DFT results

r2SCAN with HSE06's shift gives amorphous Ge37As20Se43 (remark: a learned potential made the glass) an index of refraction at 1550 nm of 3.349.
r2SCAN with HSE06's shift gives melt-quenched amorphous germanium-selenium-sulfur (31 at.% Ge, 36 at.% Se and 33 at.% S) (remark: a learned potential made the glass) an index of refraction at 1550 nm of 2.240.
r2SCAN with HSE06's shift gives melt-quenched amorphous germanium-antimony-selenium (31 at.% Ge, 13 at.% Sb and 56 at.% Se) (remark: a learned potential made the glass) an index of refraction at 1550 nm of 3.116.
r2SCAN with HSE06's shift gives melt-quenched amorphous germanium-silicon-selenium (29 at.% Ge, 18 at.% Si and 53 at.% Se) (remark: a learned potential made the glass) an index of refraction at 1550 nm of 2.802.
r2SCAN with HSE06's shift predicts that melt-quenched amorphous arsenic-antimony-selenium (7 at.% As, 38 at.% Sb and 55 at.% Se) (remark: a learned potential made the glass) has an index of refraction at 1550 nm of 3.388.
r2SCAN with HSE06's shift gives amorphous Si45Se55 (remark: a learned potential made the glass) an index of refraction at 1550 nm of 2.320.
r2SCAN with HSE06's shift predicts that melt-quenched amorphous germanium-arsenic-tellurium (27 at.% Ge, 29 at.% As and 44 at.% Te) (remark: a learned potential made the glass) has an index of refraction at 1550 nm of 4.349.
r2SCAN with HSE06's shift predicts that melt-quenched amorphous arsenic-selenium-sulfur (37 at.% As, 24 at.% Se and 39 at.% S) (remark: a learned potential made the glass) has an index of refraction at 1550 nm of 2.571.
r2SCAN with HSE06's shift predicts that amorphous Ge16Sb5Te71S8 (remark: a learned potential made the glass) has an index of refraction at 1550 nm of 4.267.
r2SCAN with HSE06's shift predicts that amorphous Ge36As15Se44S5 (remark: a learned potential made the glass) has an index of refraction at 1550 nm of 3.133.
r2SCAN with HSE06's shift predicts that melt-quenched amorphous antimony-tellurium-selenium (10 at.% Sb, 85 at.% Te and 5 at.% Se) (remark: a learned potential made the glass) has an index of refraction at 1550 nm of 4.986.
r2SCAN with HSE06's shift gives melt-quenched amorphous germanium-arsenic-selenium (35 at.% Ge, 35 at.% As and 30 at.% Se) (remark: a learned potential made the glass) an index of refraction at 1550 nm of 3.736.
r2SCAN with HSE06's shift gives melt-quenched amorphous germanium-tellurium-selenium (20 at.% Ge, 75 at.% Te and 5 at.% Se) (remark: a learned potential made the glass) an index of refraction at 1550 nm of 4.409.
r2SCAN with HSE06's shift predicts that amorphous Si38Ge30Se32 (remark: a learned potential made the glass) has an index of refraction at 1550 nm of 3.516.
r2SCAN with HSE06's shift gives melt-quenched amorphous indium-silicon-selenium (19 at.% In, 17 at.% Si and 64 at.% Se) (remark: a learned potential made the glass) an index of refraction at 1550 nm of 2.359.
r2SCAN with HSE06's shift predicts that melt-quenched amorphous germanium-arsenic-selenium (24 at.% Ge, 14 at.% As and 62 at.% Se) (remark: a learned potential made the glass) has an index of refraction at 1550 nm of 2.635.
r2SCAN with HSE06's shift gives melt-quenched amorphous germanium-antimony-selenium (7 at.% Ge, 12 at.% Sb and 81 at.% Se) (remark: a learned potential made the glass) an index of refraction at 1550 nm of 2.748.
r2SCAN with HSE06's shift gives melt-quenched amorphous silicon-arsenic-selenium (25 at.% Si, 5 at.% As and 70 at.% Se) (remark: a learned potential made the glass) an index of refraction at 1550 nm of 2.170.
r2SCAN with HSE06's shift predicts that melt-quenched amorphous antimony-tellurium (37 at.% Sb and 63 at.% Te) (remark: a learned potential made the glass) has an index of refraction at 1550 nm of 4.776.
r2SCAN with HSE06's shift gives melt-quenched amorphous germanium-silicon-tellurium (29 at.% Ge, 37 at.% Si and 34 at.% Te) (remark: a learned potential made the glass) an index of refraction at 1550 nm of 4.175.
r2SCAN with HSE06's shift predicts that melt-quenched amorphous antimony-tellurium-selenium (23 at.% Sb, 67 at.% Te and 10 at.% Se) (remark: a learned potential made the glass) has an index of refraction at 1550 nm of 4.638.
r2SCAN with HSE06's shift gives melt-quenched amorphous silver-selenium (5 at.% Ag and 95 at.% Se) (remark: a learned potential made the glass) an index of refraction at 1550 nm of 3.052.
r2SCAN with HSE06's shift gives amorphous Ge40Te53S7 (remark: a learned potential made the glass) an index of refraction at 1550 nm of 4.327.
r2SCAN with HSE06's shift gives amorphous Ge44Sb24Se32 (remark: a learned potential made the glass) an index of refraction at 1550 nm of 4.611.
r2SCAN with HSE06's shift gives melt-quenched amorphous germanium-tellurium-selenium (27 at.% Ge, 63 at.% Te and 10 at.% Se) (remark: a learned potential made the glass) an index of refraction at 1550 nm of 4.038.
r2SCAN with HSE06's shift gives melt-quenched amorphous germanium-arsenic-selenium (38 at.% Ge, 31 at.% As and 31 at.% Se) (remark: a learned potential made the glass) an index of refraction at 1550 nm of 4.022.
r2SCAN with HSE06's shift predicts that melt-quenched amorphous germanium-arsenic-selenium (42 at.% Ge, 13 at.% As and 45 at.% Se) (remark: a learned potential made the glass) has an index of refraction at 1550 nm of 3.516.
r2SCAN with HSE06's shift predicts that melt-quenched amorphous gallium-germanium-tellurium (22 at.% Ga, 5 at.% Ge and 73 at.% Te) (remark: a learned potential made the glass) has an index of refraction at 1550 nm of 4.103.
r2SCAN with HSE06's shift predicts that amorphous As48Ag5Se47 (remark: a learned potential made the glass) has an index of refraction at 1550 nm of 3.266.
r2SCAN with HSE06's shift gives melt-quenched amorphous germanium-tellurium-selenium (21 at.% Ge, 62 at.% Te and 17 at.% Se) (remark: a learned potential made the glass) an index of refraction at 1550 nm of 3.926.
r2SCAN with HSE06's shift gives amorphous Sb27As18Te55 (remark: a learned potential made the glass) an index of refraction at 1550 nm of 4.836.
r2SCAN with HSE06's shift gives amorphous As42Ge24Te34 (remark: a learned potential made the glass) an index of refraction at 1550 nm of 4.269.